hexagonal SnNb3S6 (#182) was studied in HSE06, where its calculated band gap equals 0.0 eV.